BaHgSe2 (space group #26) by r2SCAN + SOC => VB spin splitting 73 meV, linear spin-splitting coefficient for holes 0.52 eV Å, spin-splitting energy ΔE (CB) 0.00 meV, SOC-induced spin-splitting parameter α (conduction band) 0.11 eV Å
cubic Ag2O (space group Pn-3m) by r2SCAN + SOC => VB spin splitting 0.00 meV, linear spin-splitting coefficient for holes 0.00 eV Å, spin-splitting energy ΔE (CB) 0.00 meV, SOC-induced spin-splitting parameter α (conduction band) 0.00 eV Å
Mg2PaN3 (space group #71) by r2SCAN + SOC => VB spin splitting 0.00 meV, linear spin-splitting coefficient for holes 0.00 eV Å, spin-splitting energy ΔE (CB) 0.00 meV, SOC-induced spin-splitting parameter α (conduction band) 0.00 eV Å
Ta3SeBr4Cl3 (space group #156) by r2SCAN + SOC => VB spin splitting 20 meV, linear spin-splitting coefficient for holes 0.09 eV Å, spin-splitting energy ΔE (CB) 9 meV, SOC-induced spin-splitting parameter α (conduction band) 0.10 eV Å
RbKTeO3 (space group P321) by r2SCAN + SOC => VB spin splitting 0.00 meV, spin-splitting energy ΔE (CB) 0.00 meV
Cu2ZnSnS4 (space group #112) by r2SCAN + SOC => VB spin splitting 0.00 meV, linear spin-splitting coefficient for holes 0.05 eV Å, spin-splitting energy ΔE (CB) 0.00 meV, SOC-induced spin-splitting parameter α (conduction band) 0.08 eV Å
LiAc2TaS6 (space group R-3) by r2SCAN + SOC => VB spin splitting 0.00 meV, linear spin-splitting coefficient for holes 0.00 eV Å, spin-splitting energy ΔE (CB) 0.00 meV, SOC-induced spin-splitting parameter α (conduction band) 0.00 eV Å
δ-ZnAu2(CN)4 (space group C2/c) by r2SCAN + SOC => VB spin splitting 0.00 meV, linear spin-splitting coefficient for holes 0.00 eV Å, spin-splitting energy ΔE (CB) 0.00 meV, SOC-induced spin-splitting parameter α (conduction band) 0.00 eV Å
ScBr3 (space group #148) by r2SCAN + SOC => VB spin splitting 0.00 meV, linear spin-splitting coefficient for holes 0.00 eV Å, spin-splitting energy ΔE (CB) 0.00 meV, SOC-induced spin-splitting parameter α (conduction band) 0.00 eV Å
CHAgO2 (space group #56) by r2SCAN + SOC => VB spin splitting 0.00 meV, linear spin-splitting coefficient for holes 0.00 eV Å, spin-splitting energy ΔE (CB) 0.00 meV, SOC-induced spin-splitting parameter α (conduction band) 0.00 eV Å
ordered Rb0.5Na0.5BiO2 (space group #5) by r2SCAN + SOC => VB spin splitting 0.00 meV, linear spin-splitting coefficient for holes 0.06 eV Å, spin-splitting energy ΔE (CB) 97 meV
Ba5Re3O15Cl (space group #185) by r2SCAN + SOC => VB spin splitting 0.00 meV, spin-splitting energy ΔE (CB) 0.00 meV
C7H6NNaO3S2 (space group P212121) by r2SCAN + SOC => VB spin splitting 0.00 meV, spin-splitting energy ΔE (CB) 0.00 meV
Ga4Sb2O9 (space group Pbam) by r2SCAN + SOC => VB spin splitting 0.00 meV, linear spin-splitting coefficient for holes 0.00 eV Å, spin-splitting energy ΔE (CB) 0.00 meV, SOC-induced spin-splitting parameter α (conduction band) 0.00 eV Å
Tl2Hg3S4 (space group #15) by r2SCAN + SOC => VB spin splitting 0.00 meV, linear spin-splitting coefficient for holes 0.00 eV Å, spin-splitting energy ΔE (CB) 0.00 meV, SOC-induced spin-splitting parameter α (conduction band) 0.00 eV Å
C2H5N3OS (space group P21/c) by r2SCAN + SOC => VB spin splitting 0.00 meV, linear spin-splitting coefficient for holes 0.00 eV Å, spin-splitting energy ΔE (CB) 0.00 meV, SOC-induced spin-splitting parameter α (conduction band) 0.00 eV Å
C18H14Cl2N2Pd (space group C2/c) by r2SCAN + SOC => VB spin splitting 0.00 meV, linear spin-splitting coefficient for holes 0.00 eV Å, spin-splitting energy ΔE (CB) 0.00 meV, SOC-induced spin-splitting parameter α (conduction band) 0.00 eV Å
PbNpBO6 (space group C2) by r2SCAN + SOC => VB spin splitting 66 meV, linear spin-splitting coefficient for holes 0.27 eV Å, spin-splitting energy ΔE (CB) 65 meV
C14H14O3P2S (space group P-1) by r2SCAN + SOC => VB spin splitting 0.00 meV, linear spin-splitting coefficient for holes 0.00 eV Å, spin-splitting energy ΔE (CB) 0.00 meV, SOC-induced spin-splitting parameter α (conduction band) 0.00 eV Å
BaTi(AsO4)2 (space group #12) by r2SCAN + SOC => VB spin splitting 0.00 meV, linear spin-splitting coefficient for holes 0.00 eV Å, spin-splitting energy ΔE (CB) 0.00 meV, SOC-induced spin-splitting parameter α (conduction band) 0.00 eV Å
BaSr2PbBr8 (space group #47) by r2SCAN + SOC => VB spin splitting 0.00 meV, linear spin-splitting coefficient for holes 0.00 eV Å, spin-splitting energy ΔE (CB) 0.00 meV, SOC-induced spin-splitting parameter α (conduction band) 0.00 eV Å
K4CdCl6 (space group R-3c) by r2SCAN + SOC => VB spin splitting 0.00 meV, linear spin-splitting coefficient for holes 0.00 eV Å, spin-splitting energy ΔE (CB) 0.00 meV, SOC-induced spin-splitting parameter α (conduction band) 0.00 eV Å
orthorhombic CsPbBr3 (space group #62) by r2SCAN + SOC => VB spin splitting 0.00 meV, linear spin-splitting coefficient for holes 0.00 eV Å, spin-splitting energy ΔE (CB) 0.00 meV, SOC-induced spin-splitting parameter α (conduction band) 0.00 eV Å
RbTl2ZnCl5 (space group I4/mcm) by r2SCAN + SOC => VB spin splitting 0.00 meV, linear spin-splitting coefficient for holes 0.00 eV Å, spin-splitting energy ΔE (CB) 0.00 meV, SOC-induced spin-splitting parameter α (conduction band) 0.00 eV Å
AgScP2O7 (space group #14) by r2SCAN + SOC => VB spin splitting 0.00 meV, linear spin-splitting coefficient for holes 0.00 eV Å, spin-splitting energy ΔE (CB) 0.00 meV, SOC-induced spin-splitting parameter α (conduction band) 0.00 eV Å
KIF2 (space group R-3m) by r2SCAN + SOC => VB spin splitting 0.00 meV, linear spin-splitting coefficient for holes 0.00 eV Å, spin-splitting energy ΔE (CB) 0.00 meV, SOC-induced spin-splitting parameter α (conduction band) 0.00 eV Å
Ca2LuTaO6 (space group #14) by r2SCAN + SOC => VB spin splitting 0.00 meV, linear spin-splitting coefficient for holes 0.00 eV Å, spin-splitting energy ΔE (CB) 0.00 meV, SOC-induced spin-splitting parameter α (conduction band) 0.00 eV Å
AgBS2O8 (space group #130) by r2SCAN + SOC => VB spin splitting 0.00 meV, linear spin-splitting coefficient for holes 0.00 eV Å, spin-splitting energy ΔE (CB) 0.00 meV, SOC-induced spin-splitting parameter α (conduction band) 0.00 eV Å
Zn4B2O7 (space group #5) by r2SCAN + SOC => VB spin splitting 0.00 meV, spin-splitting energy ΔE (CB) 0.00 meV
LiBiO2 (space group #72) by r2SCAN + SOC => VB spin splitting 0.00 meV, linear spin-splitting coefficient for holes 0.00 eV Å, spin-splitting energy ΔE (CB) 0.00 meV, SOC-induced spin-splitting parameter α (conduction band) 0.00 eV Å
RbCaTaS4 (space group P21/m) by r2SCAN + SOC => VB spin splitting 0.00 meV, linear spin-splitting coefficient for holes 0.00 eV Å, spin-splitting energy ΔE (CB) 0.00 meV, SOC-induced spin-splitting parameter α (conduction band) 0.00 eV Å
Na2Si3O7·H2O (space group P21/c) by r2SCAN + SOC => VB spin splitting 0.00 meV, linear spin-splitting coefficient for holes 0.00 eV Å, spin-splitting energy ΔE (CB) 0.00 meV, SOC-induced spin-splitting parameter α (conduction band) 0.00 eV Å